C on O's site with added H near the interface of amorphous SiO2 on amorphous InGaZnO4, 1.2 Å into the amorphous SiO2 from interface 1 | r²SCAN (remark: one site in one model; shallow levels aren't counted; the passivant doesn't stay bonded at the defect; includes a wider rearrangement of the stack) | thermodynamically stable charge state with EF at the valence band maximum of amorphous InGaZnO4: 7 e | stable charge state with the Fermi level at the conduction band minimum of a-InGaZnO4: 0.00 e